Crystal; Case; Functional; Remark; Result
amorphous In-Ga-Zn oxide (In:Ga:Zn = 2:3:1); "O atom (bonded to 2 In and 1 Ga; 3.56 Å from the defect) at an O vacancy with one H 2.9 Å away (charge -1; as H on metal; the missing O was bonded to 1 In and 2 Ga; the metals nearest to the vacant site are Ga at 1.4 Å, Ga at 1.6 Å, In at 2.2 Å, Ga at 2.8 Å and Ga at 3.5 Å)"; DFT-r2SCAN; "not checked against measurements; a learned potential made the glass; metals trap two of the electrons, and in HSE06 such forms are almost never as stable as charge +1; without the cell's charged background, about 0.2 eV higher per unit of positive charge; with the core hole its sign may differ"; "initial-state O 1s core-level binding energy shift relative to the O average in the defect-free film 0.27 eV; initial-state O 1s core-level shift (CLS) from the same atom's binding energy in the pristine structure 0.02 eV"
amorphous Si₂N₂O surface with 1.7 NH₂/nm², 3.4 OH/nm² and 3.4 NH/nm²; etch step (*N)(*O)2Si(OH) + H2O(g) → (*N)(*O)Si(OH)2 + *OH (H2O breaking the Si-O back bond), four-coordinate Si site, Si-O = 1.62/1.63/1.63 Å and Si-N = 1.71 Å in the initial state, 1.63 Å bond dissociates, 1.18 nm² periodic cell; r²SCAN+rVV10; "its edge-sharing tetrahedra may be unusually reactive; one patch of a glass that a learned potential made; one site of one small amorphous model; the surface is metastable, as it has a lower form"; Δμ_⊥ per cell (initial surface → adsorbed products, outward positive) 0.35 e Å